## AlZn3 in R-3m, -3% biaxial strain in the (0001) plane
HSE06 results
remark: doubtful: it relaxed to a cell whose proportions differ from the given one's by over 8%
volume: 15.3 Å³ per atom

## CaBi2S2O2 in Cm
r2SCAN+D4 results
mean electron effective mass: 0.58 electron masses

## In2Al3As3P2 in R3m, +1% isotropic strain within the (0001) plane
RS-DDH results
calculated smallest direct gap: 1.950 eV

## Ga2AlAsSb2 in I-4m2
OFR2 results
volume: 21.4 Å³ per atom

## TiTa2Nb3N6 in P3m1
r2SCAN+D3(BJ) results
density of states within about 0.4 eV of the Fermi level: 0.277 states/eV per atom

## SrIr2O6 in P-31m, +1.8% shear deformation between [11-20] and [1-100]
BLYP results
net magnetic moment: 0.07 μB per atom

## Ge3Si3C2 in Cm
HSE03+SOC results
calculated band gap: 0.00 eV

## Nb2CuCS2 in P3m1, at 7.5 GPa
r2SCAN results
lowest optical phonon at the zone centre (negative if imaginary): 99.87 cm⁻¹

## V4PtZn in P4/mmm
BEEF-vdW results
volume: 14.1 Å³ per atom

## ScY3Ga2N6 in P3m1, fixed ScIn3Ga2N6 cell
r2SCAN results
remark: without LO-TO splitting
highest zone-center phonon frequency: 773 cm⁻¹

## Li3RhO4 in Cmmm, -2% isotropic strain within the (010) plane
PBEsol results
highest zone-centre vibration of the computed cell: 660.0 cm⁻¹
largest spin moment on one atom: 0.796 μB
energy relative to the unstrained cell: 4.117 meV/atom
mean in-plane stress, positive in tension: -3.967 GPa

## SrSnSe2 in P4/mmm
LDA results
volume: 27.5 Å³ per atom

## Cu2C4N2H4IBr in P1
r2SCAN+D3(BJ) results
highest zone-centre vibration of the computed cell: 3184 cm⁻¹
energy of mixing from CuC2NH2Br and CuC2NH2I in the P-1 structure: 3.087 meV/atom

## VZn3 in Pm-3m
r2SCAN results
density of states within about 0.2 eV of the Fermi level: 0.464 states/eV per atom
mean Fermi velocity: 3.867 10⁵ m/s

## RaSr2Se3 in P-3m1
M05-2X results
calculated smallest direct gap: 5.686 eV

## ScZrCoZn in P4mm
r2SCAN results
volume: 17.3 Å³ per atom

## Hf2Zr3Rh in R-3m
SevenNet-l3i5 (machine-learned potential) results
lowest optical phonon at the zone centre (negative if imaginary): -61.28 cm⁻¹

## In2PAs in R3m
SCAN0 results
calculated smallest direct gap: 1.508 eV

## CaPtBr6 in R-3
PBEsol results
volume: 27.9 Å³ per atom

## NiS2 in Pnnm
r2SCAN results
density: 4.555 g/cm³
mean distance to the nearest neighbour: 2.159 Å
lattice constant a: 4.579 Å
lattice constant b: 5.576 Å
lattice constant c: 3.507 Å
mean distance from the S site to its 4 nearest neighbours: 2.281 Å
lab value: NiS2 (vaesite, Pa-3): density 4.45 g/cm³ (calculated from X-ray cell)

## Cd4SSe3 in Pm, ε_biax = +1.6% in the (001) plane, all other strains zero
HSE06 results
mean distance to the nearest neighbour: 2.632 Å
shortest distance from S to its first shell of neighbours: 2.584 Å
longest distance from S to its first shell of neighbours: 2.610 Å

## Hf5Ga2C3 in R-3m, at a pressure of 8 GPa
PET-OMAD-S (machine-learned potential) results
lowest optical phonon at the zone centre (negative if imaginary): 51.59 cm⁻¹

## Pd6CuAu2Zn3 in Cmmm
PET-OMat-S (machine-learned potential) results
remark: without LO-TO splitting
highest zone-center phonon frequency: 210 cm⁻¹

## Ir5Rh in P4/mmm
HSE06 results
remark: doubtful: it includes the strain energy of another functional's geometry
formation energy: 0.00 eV per atom